[HSE06-D3//r²SCAN+rVV10] HF adsorbed on hydroxylated β-Ga2O3(010), with 5.8 terminal OH and 5.8 bridging OH per nm², coverage 0.73 per nm², reacted: split into F (on Ga) and OH2 (with OH from the surface, unbound), 1 F-H bond opened (remark: not checked against measurements; other products may be lower): reactive adsorption energy from the gas (negative if exothermic) = -1.06 eV
[ωB97M-V//r²SCAN+rVV10] ZnEt2 adsorbed on amorphous Al2O3 with 7.2 F per nm², coverage 0.45 per nm², reacted: split into ZnC2H5 (on O) and C2H5 (on Al), 1 Zn-C bond opened (remark: not checked against measurements; one small patch, and a learned potential made the glass; the surface is metastable, as it has a lower form; other products may be lower): reactive adsorption energy from the gas (negative if exothermic) = -1.72 eV
[RPBE-D3//r²SCAN+rVV10] acetic acid adsorbed on Si(110), with one H on each top Si atom, coverage 0.80 per nm², reacted: C2H5O2 (with H from the surface, on Si) (remark: not checked against measurements; other products may be lower): reactive adsorption energy from the gas (negative if exothermic) = -0.74 eV
[vdW-DF2] SiH₄ adsorbed at the bare WC(0001) surface terminated by W atoms, coverage 1.14 per nm², reacted: split into SiH3 (on W) and H (on W), 1 Si-H bond opened (remark: the same calculation in r2SCAN+rVV10 missed its lab check; other products may be lower): reactive adsorption energy from the gas (negative if exothermic) = -2.16 eV
[rev-vdW-DF2//r²SCAN+rVV10] N₂O on clean Si₀.₅Ge₀.₅(100), p(2×2) reconstruction with asymmetric (buckled) dimers, coverage 0.82 per nm², reacted: split into N2 (unbound) and O (on Si), 1 N-O bond opened (remark: the same calculation in r2SCAN+rVV10 missed its lab check; one random arrangement of the alloy; other products may be lower): reactive adsorption energy from the gas (negative if exothermic) = -4.05 eV
[vdW-DF2] SiI₄ on the bare CoSi₂(111) surface, terminated by a complete Si-Co-Si trilayer, coverage 0.91 per nm², reacted: split into SiI2 (on Co and Si) and 2 × I (on Co and Si), 2 I-Si bonds opened (remark: not checked against measurements; other products may be lower): reactive adsorption energy from the gas (negative if exothermic) = -1.51 eV
[r²SCAN+rVV10] SiI4 adsorbed on amorphous HfO2 with 6.7 OH per nm², coverage 0.84 per nm², reacted: split into SiI3 (on O) and I (on Hf), 1 I-Si bond opened (remark: not checked against measurements; one small patch, and a learned potential made the glass; other products may be lower): reactive adsorption energy from the gas (negative if exothermic) = -2.43 eV
[r²SCAN+rVV10] ZrCp(NMe2)3 adsorbed on bare Ir(111), coverage 0.98 per nm², reacted: split into ZrC9H17N2 (on Ir) and C2H6N (on Ir), 1 Zr-N bond opened (remark: this method missed its lab check; other products may be lower): reactive adsorption energy from the gas (negative if exothermic) = -3.62 eV
[vdW-DF2] N₂O adsorption complex on O-terminated TiN(111), with the O overlayer continuing the N sublattice at 1 ML and one third of its atoms bonded to H, coverage 1.08 per nm², reacted: split into N2 (unbound) and O (on Ti), 1 N-O bond opened (remark: not checked against measurements; an idealized termination; other products may be lower): reactive adsorption energy from the gas (negative if exothermic) = -4.38 eV
[rev-vdW-DF2] SF4 adsorbed on bare C54-TiSi2(001), coverage 0.64 per nm², reacted: split into S (on Si and Ti), 3 × F (on Ti) and F (on Si and Ti), 4 S-F bonds opened (remark: not checked against measurements; the thin slab distorts; the surface is metastable, as it has a lower form): reactive adsorption energy from the gas (negative if exothermic) = -11.91 eV
[rev-vdW-DF2] HfCl4 adsorbed on bare Ti(0001), coverage 0.84 per nm², reacted: split into HfCl2 (on Ti) and 2 × Cl (on Ti), 2 Hf-Cl bonds opened (remark: the same calculation in r2SCAN+rVV10 missed its lab check; the program warned about an electronic state; other products may be lower): reactive adsorption energy from the gas (negative if exothermic) = -5.10 eV
[RPBE-D3//r²SCAN+rVV10] bare m-ZrO₂(1̄11) with adsorbed MoCl₅, coverage 0.75 per nm², reacted: split into MoCl4 (on O and Zr) and Cl (on Zr), 1 Mo-Cl bond opened (remark: not checked against measurements; other products may be lower): reactive adsorption energy from the gas (negative if exothermic) = -3.13 eV
[ωB97M-V//r²SCAN+rVV10] CF₂ adsorbed on hydroxylated rutile SnO₂(110), with 4.7 terminal OH and 4.7 bridging OH per nm², coverage 0.78 per nm², reacted: CHOF2 (with OH from the surface, on Sn) (remark: not checked against measurements; depends on the slab's thickness; other products may be lower): reactive adsorption energy from the gas (negative if exothermic) = -1.89 eV
[rev-vdW-DF2//r²SCAN+rVV10] SiH3(NMe2) adsorbed on dried amorphous SiO2, with strained, exposed Si and 1.4 free OH per nm², coverage 0.69 per nm², reacted: split into SiC2H8N (on O) and H (on Si), 1 Si-H bond opened (remark: the same calculation in r2SCAN+rVV10 missed its lab check; one small patch, and a learned potential made the glass; the surface is metastable, as it has a lower form; other products may be lower): reactive adsorption energy from the gas (negative if exothermic) = -2.97 eV
[r²SCAN+rVV10] SiCl4 adsorbed on hydroxylated tetragonal SrTiO3(001), SrO-ended, with 3.3 OH that bridge two Sr and 3.3 lattice OH per nm², coverage 0.83 per nm², reacted: split into SiCl3 (on O and Sr) and Cl (on Sr), 1 Si-Cl bond opened (remark: not checked against measurements; the real surface's reconstruction is left out; the surface is metastable, as it has a lower form; other products may be lower): reactive adsorption energy from the gas (negative if exothermic) = -3.23 eV
[RPBE] H2S adsorbed on bare Ta(110), coverage 0.81 per nm², reacted: split into S (on Ta) and 2 × H (on Ta), 2 S-H bonds opened (remark: the same calculation in r2SCAN+rVV10 missed its lab check; other products may be lower): reactive adsorption energy from the gas (negative if exothermic) = -4.91 eV
[RPBE-D3//r²SCAN+rVV10] Si₂Cl₆/bixbyite-Y₂O₃(111) (clean surface), coverage 0.52 per nm², reacted: split into Si2Cl4 (on O) and 2 × Cl (on Y), 2 Si-Cl bonds opened (remark: not checked against measurements; other products may be lower): reactive adsorption energy from the gas (negative if exothermic) = -6.30 eV
[vdW-DF2] PCl3 adsorbed on bare W(110), coverage 0.88 per nm², reacted: split into P (on W) and 3 × Cl (on W), 3 P-Cl bonds opened (remark: the same calculation in r2SCAN+rVV10 missed its lab check; other products may be lower): reactive adsorption energy from the gas (negative if exothermic) = -6.77 eV
[rev-vdW-DF2] SiH2(NHtBu)2 adsorbed on Ru(0001), with a full layer of H in fcc hollows, coverage 0.63 per nm², reacted: SiC8H23N2 (with H from the surface, on Ru) (remark: not checked against measurements; other products may be lower): reactive adsorption energy from the gas (negative if exothermic) = -0.97 eV
[ωB97M-V//r²SCAN+rVV10] HCl adsorbed on bare rutile GeO2(110), coverage 0.93 per nm², reacted: split into Cl (on Ge) and H (on O), 1 Cl-H bond opened (remark: not checked against measurements; depends on the slab's thickness): reactive adsorption energy from the gas (negative if exothermic) = -1.86 eV
[RPBE-D3//r²SCAN+rVV10] AlMe2Cl adsorbed on hydroxylated wurtzite ZnO(0001), with 5.6 bridging OH per nm², coverage 0.92 per nm², reacted: split into AlC2H6 (on O) and Cl (on Zn), 1 Al-Cl bond opened (remark: not checked against measurements; the slab has an unscreened polarization field; counts from the monomer, though the vapour can be largely dimers; other products may be lower): reactive adsorption energy from the gas (negative if exothermic) = -3.71 eV
[HSE06-D3//r²SCAN+rVV10] XeF₂ on NH₂/NH-covered amorphous Si₃N₄ (4.3 and 4.3 per nm², respectively), coverage 0.86 per nm², reacted: split into Xe (unbound) and 2 × F (on Si), 2 Xe-F bonds opened (remark: not checked against measurements; one small patch, and a learned potential made the glass; the surface is metastable, as it has a lower form; other products may be lower): reactive adsorption energy from the gas (negative if exothermic) = -5.30 eV
[r²SCAN+rVV10] Ti(NMe2)4 adsorbed on Ge(100)-(2×1), with one Cl on each dimer atom, coverage 0.78 per nm², reacted: split into TiC6H18N3Cl (with Cl from the surface, unbound) and C2H6N (on Ge), 1 Ti-N bond opened (remark: not checked against measurements; other products may be lower): reactive adsorption energy from the gas (negative if exothermic) = -1.43 eV
[ωB97M-V//r²SCAN+rVV10] HfCl4 adsorbed on GaN(10-10), with one F on each top Ga and one H on each top N, coverage 1.01 per nm², reacted: HfFCl4 (with F from the surface, on F and Ga) (remark: not checked against measurements; other products may be lower): reactive adsorption energy from the gas (negative if exothermic) = -1.82 eV